Computed values

monoclinic Nb2Se5 (niobium selenide) (Pm, No. 6) by r2SCAN+rVV10 (remark: the magnetic order is undecided) -> largest atomic moment 0.57 μB, magnetisation 0.07 T, size of the spin polarisation at Fermi level 41 %, lead of parallel spins over the best other order 0.0 meV per magnetic atom
tetragonal Mn3CuPo4 (P4/nmm, No. 129) by r2SCAN meta-GGA -> largest atomic moment 4.26 μB, magnetisation 0.00 T, size of the spin polarisation at Fermi level 0.00 %, lead of parallel spins over the best other order -321 meV per magnetic atom
rhombohedral FeMoO3 (iron molybdenum oxide) (R3c, No. 161) by r2SCAN+U (remark: the magnetic order is undecided) -> largest atomic moment 3.86 μB, magnetisation 0.00 T, lead of parallel spins over the best other order -203 meV per magnetic atom
orthorhombic Co5Ni4C (cobalt nickel carbide) (Immm, No. 71) by r2SCAN meta-GGA -> largest atomic moment 2.04 μB, magnetisation 1.20 T, size of the spin polarisation at Fermi level 54 %, lead of parallel spins over the best other order 106.9 meV per magnetic atom
cubic Ca2MnAl3 intermetallic (P4332, No. 212) by r2SCAN meta-GGA -> largest atomic moment 3.90 μB, magnetisation 0.00 T, size of the spin polarisation at Fermi level 0.00 %, lead of parallel spins over the best other order -6 meV per magnetic atom
rhombohedral Cu2CrV3S8 (copper chromium vanadium sulfide) (R-3m, No. 166) by r2SCAN+rVV10 -> largest atomic moment 2.73 μB, magnetisation 0.35 T, size of the spin polarisation at Fermi level 93 %, lead of parallel spins over the best other order 24 meV per magnetic atom
rhombohedral Cd3Ni2SnO7 (cadmium nickel tin oxide) (R-3m, No. 166) by r2SCAN+U -> largest atomic moment 1.50 μB, magnetisation 0.00 T, lead of parallel spins over the best other order -80 meV per magnetic atom
monoclinic FeCuAsI (C2/m, No. 12) by r2SCAN+rVV10 -> largest atomic moment 2.83 μB, magnetisation 0.00 T, size of the spin polarisation at Fermi level 0.00 %
monoclinic Sc2IrO5 (scandium iridium oxide) (P2/m, No. 10) by r2SCAN meta-GGA -> largest atomic moment 0.30 μB, magnetisation 0.00 T, size of the spin polarisation at Fermi level 0.00 %, lead of parallel spins over the best other order -4 meV per magnetic atom
FeCoB (P4/mbm) by revTPSS -> largest atomic moment 1.99 μB, magnetisation 1.41 T, size of the spin polarisation at Fermi level 44 %, lead of parallel spins over the best other order 66 meV per magnetic atom
triclinic Sn3VO5 (tin vanadium oxide) (P1, No. 1) by r2SCAN+U+rVV10 (remark: the magnetic order is undecided) -> largest atomic moment 0.74 μB, magnetisation 0.00 T, lead of parallel spins over the best other order 0.0 meV per magnetic atom
hexagonal NiO (nickel oxide) (P63/mmc, No. 194) by r2SCAN meta-GGA -> largest atomic moment 1.57 μB, magnetisation 0.00 T, lead of parallel spins over the best other order -156 meV per magnetic atom [lab value: NiO (Fm-3m): ordered moment 1.8 μB (for Ni, antiferromagnetic)]
monoclinic CuRu2OI6 (P2/c, No. 13) by r2SCAN+rVV10 (remark: the magnetic order is undecided) -> largest atomic moment 0.66 μB, magnetisation 0.03 T, size of the spin polarisation at Fermi level 38 %
orthorhombic TiW2O6 (titanium tungsten oxide) (Cmmm, No. 65) by r2SCAN+U -> largest atomic moment 0.85 μB, magnetisation 0.00 T
orthorhombic LiTiO2 (lithium titanium oxide) (Pmc21, No. 26) by r2SCAN meta-GGA -> largest atomic moment 0.65 μB, magnetisation 0.16 T, size of the spin polarisation at Fermi level 52 %, lead of parallel spins over the best other order -22 meV per magnetic atom
Hf2V5Ni3 (Cmcm) by r2SCAN meta-GGA (remark: the magnetic order is undecided) -> largest atomic moment 1.23 μB, magnetisation 0.10 T, size of the spin polarisation at Fermi level 15 %